Simulation summary

gas-phase reaction WO(OtBu)4 → WO(OtBu)3 + OtBu by a collision-limit estimate on r2SCAN-D4//PBE0-D3(BJ) (remark: not checked against measurements) -> log10 of an upper bound on the high-pressure rate constant in s⁻¹ (200 °C) -16.9, log10 of an upper bound on the high-pressure rate constant in s⁻¹ (300 °C) -10.1, log10 of an upper bound on the high-pressure rate constant in s⁻¹ (400 °C) -5.4
gas-phase reaction W(C2Me2)(CO)5 → W(CO)5 + butyne, C2Me2: 2-butyne, butyne: 2-butyne by a collision-limit estimate on PBE0-D3(BJ) (remark: not checked against measurements) -> log10 of an upper bound on the high-pressure rate constant in s⁻¹ (200 °C) 3.7, log10 of an upper bound on the high-pressure rate constant in s⁻¹ (300 °C) 6.2, log10 of an upper bound on the high-pressure rate constant in s⁻¹ (400 °C) 7.9
gas-phase reaction ZnHCl → ZnCl + H by a collision-limit estimate on ωB97M-V//PBE0-D3(BJ) (remark: not checked against measurements) -> log10 of an upper bound on the high-pressure rate constant in s⁻¹ (200 °C) -20.7, log10 of an upper bound on the high-pressure rate constant in s⁻¹ (300 °C) -14.2, log10 of an upper bound on the high-pressure rate constant in s⁻¹ (400 °C) -9.6
gas-phase reaction GeH3(NH2) → GeH3 + NH2 by a collision-limit estimate on PBE0-D3(BJ) (remark: not checked against measurements) -> log10 of an upper bound on the high-pressure rate constant in s⁻¹ (200 °C) -19.6, log10 of an upper bound on the high-pressure rate constant in s⁻¹ (300 °C) -13.1, log10 of an upper bound on the high-pressure rate constant in s⁻¹ (400 °C) -8.6
gas-phase reaction GeI4 → GeI3 + I by a collision-limit estimate on ωB97M(2)//PBE0-D3(BJ) (remark: not checked against measurements) -> log10 of an upper bound on the high-pressure rate constant in s⁻¹ (200 °C) -7.2, log10 of an upper bound on the high-pressure rate constant in s⁻¹ (300 °C) -2.8, log10 of an upper bound on the high-pressure rate constant in s⁻¹ (400 °C) 0.2
gas-phase reaction Ir(MeCp)(chd) → Ir(chd) + MeCp, chd: 1,3-cyclohexadiene by a collision-limit estimate on r2SCAN-D4//PBE0-D3(BJ) (remark: not checked against measurements) -> log10 of an upper bound on the high-pressure rate constant in s⁻¹ (200 °C) -32.8, log10 of an upper bound on the high-pressure rate constant in s⁻¹ (300 °C) -23.3, log10 of an upper bound on the high-pressure rate constant in s⁻¹ (400 °C) -16.7
gas-phase reaction GaMe2(NiPr2) → GaMe2 + NiPr2 by a collision-limit estimate on PBE0-D3(BJ) (remark: not checked against measurements) -> log10 of an upper bound on the high-pressure rate constant in s⁻¹ (200 °C) -14.3, log10 of an upper bound on the high-pressure rate constant in s⁻¹ (300 °C) -8.3, log10 of an upper bound on the high-pressure rate constant in s⁻¹ (400 °C) -4.2
gas-phase reaction TeMe(NHtBu) → TeMe + NHtBu by a collision-limit estimate on CCSD(T)//PBE0-D3(BJ) (remark: not checked against measurements; spin-orbit coupling is treated only roughly) -> log10 of an upper bound on the high-pressure rate constant in s⁻¹ (200 °C) -3.6, log10 of an upper bound on the high-pressure rate constant in s⁻¹ (300 °C) 0.3, log10 of an upper bound on the high-pressure rate constant in s⁻¹ (400 °C) 3.1
gas-phase reaction Ag(EtCp) → Ag + EtCp by a collision-limit estimate on ωB97M(2)//PBE0-D3(BJ) (remark: not checked against measurements) -> log10 of an upper bound on the high-pressure rate constant in s⁻¹ (200 °C) 0.4, log10 of an upper bound on the high-pressure rate constant in s⁻¹ (300 °C) 3.2, log10 of an upper bound on the high-pressure rate constant in s⁻¹ (400 °C) 5.2
the gas-phase reaction MnCp(CO)2(OH2) → MnCp(CO)2 + H2O by a collision-limit estimate on ωB97M-V//PBE0-D3(BJ) (remark: not checked against measurements; unsure, as CCSD(T) disagrees; a ground state's spin is unsure; at the collision or kT/h limit) -> log10 of an upper bound on the high-pressure rate constant in s⁻¹ (300 °C) 13.1, log10 of an upper bound on the high-pressure rate constant in s⁻¹ (400 °C) 13.1
the gas-phase reaction MoI → Mo + I by a collision-limit estimate on ωB97M(2)//PBE0-D3(BJ) (remark: not checked against measurements) -> log10 of an upper bound on the high-pressure rate constant in s⁻¹ (200 °C) -14.3, log10 of an upper bound on the high-pressure rate constant in s⁻¹ (300 °C) -9.4, log10 of an upper bound on the high-pressure rate constant in s⁻¹ (400 °C) -5.9
the gas-phase reaction BiCl2(OMe) → BiCl2 + OMe by a collision-limit estimate on CCSD(T)//PBE0-D3(BJ) (remark: not checked against measurements) -> log10 of an upper bound on the high-pressure rate constant in s⁻¹ (200 °C) -10.1, log10 of an upper bound on the high-pressure rate constant in s⁻¹ (300 °C) -5.1, log10 of an upper bound on the high-pressure rate constant in s⁻¹ (400 °C) -1.6